Simulation summary

r²SCAN+rVV10 gives the reaction SiH4(g) → SiH3* + H* (dissociative adsorption; SiH3 goes to the Sb atom and H to the In atom) at two bonded surface atoms (bare In and bare Sb) on clean (110)-oriented InSb surface (surface supercell of 1.80 nm²) (remark: this method missed its lab check on barriers) a barrier height referenced to the adsorbed state of 1.30 eV, an apparent barrier referenced to separated reactants of 1.00 eV, a reverse barrier of 0.32 eV and an overall energy barrier (largest rise from any state to a later one) of 1.30 eV.
B3LYP-D4/C-PCM gives the intermediate in the aqueous cleavage of the In-As bond of In(OH)2(H2O)-AsH2 (a cluster model of InAs) by acid hydrolysis with H3O⁺ (2 further explicit waters, etchant at 1 mol/L, hydrolysis; at this point: with the bond whole and no new group other than water on the metal) an In–As distance to the leaving group of 2.639 Å.
optB88-vdW//rev-vdW-DF2 predicts that Ti(CH3)2Cp2 adsorbed on Si/Ti-terminated C54-TiSi2(131) (axes a < b < c) (remark: the same calculation in rev-vdW-DF2 missed its lab check on binding energies) has a Gibbs adsorption energy within the harmonic approximation at 200 °C and 10 Pa of -0.56 eV, a Gibbs adsorption energy within the harmonic approximation at 300 °C and 10 Pa of -0.27 eV and a Gibbs adsorption energy within the harmonic approximation at 400 °C and 10 Pa of 0.01 eV.
r²SCAN+rVV10 gives the reaction O-H* + O-As(NMe2)2* → (O)2As(NMe2)* + HNMe2 (later ligand exchange; following O-H* + As(NMe2)3 → O-As(NMe2)2* + HNMe2; the grafted As is bonded to one O of the surface) on OH-covered a-SiO$_2$ with 4.1 OH sites per nm² (simulation cell of area 1.45 nm²) (remark: one patch of a glass that a learned potential made; the saddle covers only part of the step) a calculated energy gap of the thin slab including surface states at the reaction's saddle point of 3.33 eV.
PBEsol on r²SCAN geometries gives interstitial H (0.9 Å outside the electrode's outer plane; nearest its centre are H at 0.0 Å, Ti at 1.9 Å and Ti at 2.0 Å) in a stack of monoclinic HfO$_2$(001) sandwiched between TiN(111) electrodes (remark: atoms' shifts narrowly missed their lab check; one small model of the interface) a defect-induced initial-state Ti 2p core-level shift for one atom 1.9 Å from the defect center of 0.05 eV, a defect-induced initial-state Ti 2p core-level shift for one atom 2.0 Å from the defect center of -0.01 eV, a defect-induced initial-state Ti 2p core-level shift for one atom 2.1 Å from the defect center of 0.07 eV, a defect-induced initial-state O 1s binding-energy shift averaged over 2 atoms 2.4 Å from the defect center of -0.02 eV, a defect-induced initial-state Hf 4f core-level shift for one atom 2.5 Å from the defect center of 0.14 eV and a defect-induced initial-state N 1s core-level shift for one atom 2.6 Å from the defect center of 0.02 eV.
LDA on r²SCAN+rVV10 geometries gives a polar o-phase (Pca21) Hf$_{0.5}$Zr$_{0.5}$O$_2$ (101) film with 8 layers of metal ions and vacuum on both sides (slab with 3 additional O per side in a 37 Å² cell forming surface peroxide, c as the polar axis, Hf planes alternating with Zr planes) (remark: not checked against measurements; includes the effect of the field from its faces' net charge; the bare film is only metastable) an E$_{ads}$ per O bound as peroxide (vs. bare film + O$_2$, negative if favorable) of -0.089 eV.
G0W0@ωB97X-D3(BJ)//ωB97X-D3(BJ) gives gaseous Ti(C5Me5)(OMe) (name: methoxo(pentamethylcyclopentadienyl)titanium) (remark: not checked against measurements) a negative of the energy of occupied level 13 relative to vacuum, counted from the highest, degenerate levels grouped of 14.6 eV, a negative of the energy of occupied level 14 relative to vacuum, counted from the highest, degenerate levels grouped of 15.1 eV, a negative of the energy of occupied level 15 relative to vacuum, counted from the highest, degenerate levels grouped of 15.3 eV, a negative of the energy of occupied level 16 relative to vacuum, counted from the highest, degenerate levels grouped of 16.8 eV, a negative of the energy of occupied level 17 relative to vacuum, counted from the highest, degenerate levels grouped of 19.9 eV and a negative of the energy of occupied level 18 relative to vacuum, counted from the highest, degenerate levels grouped of 21.2 eV.
r²SCAN+rVV10 predicts that EtOH adsorbed on InP(100)-(2×2), ending in P dimers with one H each (coverage 0.72 × 10¹⁴ cm⁻², molecular state) has a shortest adsorbate-surface O(ads)···In(surf) contact (non-bonded) of 2.92 Å and a largest change in d(C–O) from the free to the adsorbed molecule of 0.010 Å.
optB88-vdW on rev-vdW-DF2 geometries predicts that an ordered monolayer of C6H6O (R-OH → RO* + ½ H2, R = phenyl) on clean platinum (111) surface (3.75 molecules/nm², 1 per cell) (remark: not checked against measurements) has a monolayer formation energy per molecule from the uncoated substrate and the vapor (negative values favorable) of -0.45 eV.
RPBE gives a single Fe adatom on bare CoSi2(111), ending in a Si-Co-Si trilayer (remark: the same calculation in r2SCAN+rVV10 missed its lab check on barriers) a hopping barrier along the easiest diffusion direction of 1.698 eV.
HSE06 on r²SCAN+rVV10 geometries predicts that charge-compensated Er-doped tetragonal ZrO$_2$ (P42/nmc) with Er on 6.25% of cation sites and vacancies on 1.56% of O sites (Zr$_{30}$Er$_2$O$_{63}$ SQS supercell, one configuration, matched to the polar phase's (001) plane at +2% biaxial strain, own lowest-energy orientation) (remark: the same calculation in r2SCAN+rVV10 missed its lab check; the tetragonal cell is distorted, and is tetragonal only on average) has a ΔE vs. polar Pca21 film of -5.5 meV per formula unit.
ωB97M-V//r²SCAN+rVV10 predicts that Pt(MeCp)Me3 adsorbed on hydroxylated monoclinic HfO2(001), with 7.6 bridging OH per nm² (coverage 0.95 × 10¹⁴ cm⁻², molecular state) (remark: not checked against measurements) has an adsorption energy E$_{ads}$ (negative = exothermic) of -0.94 eV.
optB88-vdW//rev-vdW-DF2 gives the reaction Me-amd* + H2O* → HMe-amd* + OH* on Co(0001) (HMe-amd: N,N'-dimethylacetamidine, Me-amd: N,N'-dimethylacetamidinate) (remark: the same calculation in rev-vdW-DF2 missed its lab check) an E$_{act}$ vs. separately adsorbed reactants of 0.29 eV.
DD-PBE0 on HSE06 geometries gives W on Si's site in 3C-SiC in F-43m (3C polytype, charge 0, spin 1, about Td symmetry, nucleus: Si with 4 C at 1.88 to 1.89 Å, 5.35 Å from the atom with the most spin, mean of 12 alike) a N↑ − N↓ in the atom's Voronoi cell of 0.001 electrons.
r²SCAN gives magnesium-doped cubic BN (space group F-43m), 1.56% B-site substitution, 1.3×10²¹ cm⁻³ (without spin-orbit coupling, periodic arrangement of neutral dopant atoms, undoped bulk r2SCAN cell dimensions) (remark: not checked against measurements; its carriers are neither clearly free nor bound; the valence band edge is ill-defined) a shift due to doping of the lowest-energy minority-spin level arising from the splitting of the valence band maximum (VBM) of -0.301 eV, a VBM spectral weight in the lowest of its split levels (minority spin) of 41 %, an energy shift on doping of the second-lowest component of the split valence band maximum in the minority-spin channel of 0.282 eV and a spectral weight of the next-to-lowest minority-spin level formed by the splitting of the top of the valence band of 57 %.
transition-state theory with Eckart tunneling on PW6B95-D3(BJ)//ωB97X-D3(BJ) gives the gas-phase abstraction Rh(Me-amd)(CO)2 + Cl → Rh(CH3NC(CH2)NCH3)(CO)2 + HCl (Me-amd: N,N'-dimethylacetamidinate) (remark: not checked against measurements; overstated, as the saddle lies below the reactants; the pair may be trapped as a complex) a log10 k at 100 °C (high-pressure limit, k in cm³ molecule⁻¹ s⁻¹) of -9.4, a log10 k at 200 °C (high-pressure limit, k in cm³ molecule⁻¹ s⁻¹) of -9.6, a log10 k at 300 °C (high-pressure limit, k in cm³ molecule⁻¹ s⁻¹) of -9.8 and a log10 k at 400 °C (high-pressure limit, k in cm³ molecule⁻¹ s⁻¹) of -10.1.
r²SCAN gives tetragonal TiAl in P4/mmm, no. 123 (CuAu-type (L1_0) structure, tension along [001] under constant 2 GPa triaxial (hydrostatic) tension, other stress components relaxed, stress and strain taken from the hydrostatic reference) (remark: past the first instability in r2SCAN) a transverse strain perpendicular to the loading direction and to [100] at 5% tensile strain of -1.4 %, a transverse strain perpendicular to the loading direction and to [100] at 7.5% tensile strain of -2.1 %, a transverse strain perpendicular to the loading direction and to [100] at 10% tensile strain of -2.7 %, a transverse strain perpendicular to the loading direction and to [100] at 12.5% tensile strain of -3.2 %, a transverse strain perpendicular to the loading direction and to [100] at 15% tensile strain of -3.7 % and a transverse strain perpendicular to the loading direction and to [100] at 17.5% tensile strain of -4.0 %.
GGA-PBEsol gives Al/Nb co-substituted Sr$_5$Ti$_4$O$_{13}$ (Ruddlesden-Popper phase, 1 Al and 1 Nb replacing Ti in 2 f.u.) (lowest-energy ordering found, zero-stress cell, space group C2, in-plane axes of the ideal RP cell labeled a ≤ b, single domain at 0 K under fixed strain) (remark: the same calculation in r2SCAN+rVV10 missed its lab check) an average static dielectric constant of 168, an ε$_a$(0) of 233, a static dielectric constant along b of 237 and a static dielectric constant along c of 34.2.
harmonic transition-state theory on rev-vdW-DF2 predicts that the reaction cyclo[C(CH3)(SiH3)CHCHCHCH]* → cyclo[C(CH3)(SiH2)CHCHCHCH]* + H* on Si-terminated HfSi(210) (axes b < c < a) (remark: this method missed its lab check on barriers) has a base-10 logarithm of the forward reaction rate constant in s⁻¹ at 200 °C of 12.0, a base-10 logarithm of the forward reaction rate constant in s⁻¹ at 300 °C of 12.0, a base-10 logarithm of the forward reaction rate constant in s⁻¹ at 400 °C of 12.1, a log10 of the reverse reaction rate per site in s⁻¹ at unit coverages and 300 °C of 12.6 and a log10 of the reaction probability per gas-surface collision at 300 °C of 0.0.
harmonic transition-state theory on optB88-vdW//rev-vdW-DF2 gives cyclo[C(CH$_3$)(O)CHCCHCH]* + O* → cyclo[C(CH$_3$)(O)CHCCCH]* + OH* on Rh(100) (remark: the same calculation in rev-vdW-DF2 missed its lab check on barriers) a log₁₀(k$_1$/s⁻¹), forward step, per site with θ = 1 for each adsorbed reactant, T = 200 °C of 0.8, a log₁₀(k$_1$/s⁻¹), forward step, per site with θ = 1 for each adsorbed reactant, T = 300 °C of 2.9, a log₁₀(k$_1$/s⁻¹), forward step, per site with θ = 1 for each adsorbed reactant, T = 400 °C of 4.4 and a log10 of the reverse reaction rate per site in s⁻¹ at unit coverages and 300 °C of 3.9.
HSE06 predicts that a regular Si-Si bond with an added F atom near the SiO$_2$/Si$_{0.75}$Ge$_{0.25}$(001) interface, Si$_{0.75}$Ge$_{0.25}$ strained to Si (at a depth of 1.6 Å in the Si$_{0.75}$Ge$_{0.25}$ from interface 1) (remark: one site in one model; its depth differs with its charge) has a net spin moment, q = 0 of 1 μB, a shortest bond distance from the F atom, to a neighbouring Si, charge state 0 of 1.636 Å, an IAO atomic charge of F for the defect in charge state 0 of -0.55 e and a largest atomic Hirshfeld spin population, on Ge, charge state 0 of 0.27 μB.
r²SCAN on r²SCAN+rVV10 geometries predicts that a surface Ta atom (bonded to 10 Ta, and to Cl and Hf of the adsorbate; 0.1 Å above the adsorbate-free surface's top heavy atom) beside the adsorbed product of the step HfCl4 → HfCl3* + Cl* on bare Ta(110) surface (coverage = 0.81/nm2) (remark: the product may have lower forms) has a net Bader charge of the tantalum atom in the ground state of 0.15 e and a Bader charge on core-ionised Ta, counting the hole's positive charge of -0.62 e.
PBEsol on r²SCAN geometries gives an extra Ir atom in organosilicate glass (SiCOH) with CH$_2$ as a quarter of its bridges (in charge state +1, mean value across supercells) (remark: not checked against measurements; the glass is a bond-switching model; a saddle is unconfirmed; a lower path may be missing) an energy barrier to migrate 10 Å from the most stable site of 3.85 eV.
HSE06 gives an O atom (bonded to 1 Si at 1.59 Å and 1 Sb at 1.94 Å with an angle of 142°; bonded to the added Sb; 4.8 Å into the amorphous SiO2 from the interface at the Si face (0001) of 4H-SiC) at a Si dangling bond (backed by three O) with Sb in place of the Si (charge 0; 4.8 Å into the amorphous SiO2 from the interface at the Si face (0001) of 4H-SiC) in a stack of SiO$_2$ on polar 4H-SiC surfaces (remark: one small model of the interface) a ground-state IAO charge of O of -0.93 e.